DFT results

| Compound | System | Method | Remark | Mean initial-state O 1s binding-energy shift (relative to the same atoms without the defect) [eV] |
|---|---|---|---|---|
| amorphous InGaZnO4 | 12 O atoms (those within 4 Å of the defect) at an O vacancy (charge +2; the missing O was bonded to 3 In and 1 Ga; nearest metals Ga at 2.1 Å, In at 2.3 Å, In at 2.4 Å, In at 2.5 Å and Zn at 3.1 Å) | r²SCAN | not checked against measurements; a learned potential made the glass; includes a lasting rearrangement of the glass; without the cell's charged background, about 0.2 eV higher per unit of positive charge | 0.27 |